First-principles data

Q: What does ωB97X-D3(BJ) give for the reactant complex of the gas-phase protolysis GeCl4 + HN(CH3)2 → GeCl3N(CH3)2 + HCl (singlet)?
A: The distance between the Ge and Cl atoms whose bond is broken in the reaction is 2.16 Å, the MBO(Ge–Cl) for the bond broken during the reaction is 0.99, the distance between the H and N atoms whose bond is broken in the reaction is 1.02 Å, the MBO(H–N) for the bond broken during the reaction is 0.94, the d(Ge–N) for the bond formed by the reaction is 2.22 Å and the Mayer bond order of the Ge–N bond formed in the reaction is 0.45.